Simulation summary

With rSCAN, we obtain for orthorhombic Li4GeS2O2 (space group Cmcm, No. 63) (remark: doubtful: it includes the strain energy of another functional's geometry) a formation energy of -1.61 eV/atom. Calculations on KHg2 (space group Imma) with r²SCAN+D3(BJ) (remark: doubtful: it includes the strain energy of another functional's geometry) yield a formation energy of -0.30 eV/atom. As measured, it has a formation enthalpy of -18.5 kcal/mol (orthorhombic, 298 K). With GGA-PBEsol, we obtain for Ga6Al5InAs3Sb9 (space group Cm) a formation energy of -0.16 eV/atom. Calculations on orthorhombic Ge4Sn (space group Imm2, No. 44) with GGA-PBE yield a formation energy of 0.03 eV/atom. Calculations on Ir4Ni4Ge3Si5 (space group Pm) with GGA-PBEsol yield a formation energy of -0.55 eV/atom. With GGA-PBE, we obtain for monoclinic Si7Ge3CSn3 (space group Cm, No. 8) a formation energy of 0.20 eV/atom. With PET-OMat-S (machine-learned potential), we obtain for a 2D slab of trigonal ZrTe2 (space group P-3m1, No. 164) (1 layer) (remark: doubtful: it includes the strain energy of another functional's geometry) a formation energy of -0.89 eV/atom. With r²SCAN, we obtain for monoclinic Ba2Sr2Mg2P3Cl3 (space group Cm, No. 8) (remark: doubtful: it includes the strain energy of another functional's geometry) a formation energy of -1.56 eV/atom. With MS2, we obtain for SnBiSbTe4 (space group R3m) (remark: doubtful: it includes the strain energy of another functional's geometry) a formation energy of -0.19 eV/atom. With WC, we obtain for orthorhombic Pd2GeSi (space group Pmn2_1, No. 31) (remark: doubtful: it includes the strain energy of another functional's geometry) a formation energy of -0.51 eV/atom. With optB86b-vdW, we obtain for alpha-TiCl3 (remark: doubtful: it includes the strain energy of another functional's geometry) a formation energy of -1.83 eV/atom. In the lab, it shows a formation enthalpy of -172.5 kcal/mol (BiI3 type, 298 K). With DFT-LDA, we obtain for Hf2NbZr2N5 (space group C2/m) (remark: doubtful: it includes the strain energy of another functional's geometry) a formation energy of -2.01 eV/atom. With rev-vdW-DF2, we obtain for orthorhombic RuCuBC (space group Amm2, No. 38) (remark: doubtful: it includes the strain energy of another functional's geometry) a formation energy of 0.43 eV/atom. With r²SCAN+D4, we obtain for monoclinic BiSbP2O8 (space group Pm, No. 6) a formation energy of -2.09 eV/atom. With GGA-PBEsol, we obtain for wurtzite BP a formation energy of -0.43 eV/atom. When BP (phase not stated) is measured, the formation enthalpy is -27.6 kcal/mol (298 K, crystalline, fluorine bomb calorimetry). Calculations on vacancy-ordered double perovskite Cs2SnCl6 with GGA-PBEsol yield a formation energy of -1.59 eV/atom.